{"formula": "Si(100)-(2×1):Cl with one Cl on each dimer atom", "case": "etch step (*Si)2GeCl2 + Cl2(g) → (*Si)GeCl3 + *SiCl (Cl2 breaking the Ge-Si back bond; once the site has reacted with 1 Cl2; Ge in place of the reacting Si atom), surface area of 1.18 nm² per cell", "xc": "transition-state theory on HSE06-D3(BJ)//r²SCAN+rVV10", "remark": "r2SCAN+rVV10 missed its lab check on barriers; a lower path may exist; includes the strain of a crowded layer", "log10 of the reaction rate per free site (s⁻¹) from the gas at 1 Torr and 25 °C": -7.2, "log10 of the reaction rate per free site (s⁻¹) from the gas at 1 Torr and 250 °C": -3.2, "log10 of the reaction rate per free site (s⁻¹) from the gas at 1 Torr and 600 °C": -0.9, "log10 of the first-order rate constant in s⁻¹ for reaction of the adsorbed reactant at 25 °C": -0.4, "log10 of the first-order rate constant in s⁻¹ for reaction of the adsorbed reactant at 250 °C": 4.7}
{"formula": "β-Si3N4 (0001) slab with 6.0 surface NH2 and 6.0 surface NH per square nanometer", "case": "etch step (*N)2(*NH)Si(NH2) + HF(g) → (*N)(*NH)SiF(NH2) + *NH (HF breaking the Si-N back bond (to *N)), surface area of 1.50 nm² per cell", "xc": "transition-state theory on RPBE//r²SCAN+rVV10", "remark": "r2SCAN+rVV10 missed its lab check on barriers; a higher saddle may lie on the way", "log10 of the reaction rate per free site (s⁻¹) from the gas at 1 Torr and 250 °C": -15.5, "log10 of the reaction rate per free site (s⁻¹) from the gas at 1 Torr and 600 °C": -8.3, "log10 of the first-order rate constant in s⁻¹ for reaction of the adsorbed reactant at 25 °C": -26.7, "log10 of the first-order rate constant in s⁻¹ for reaction of the adsorbed reactant at 250 °C": -9.9, "log10 of the first-order rate constant in s⁻¹ for reaction of the adsorbed reactant at 600 °C": -0.9}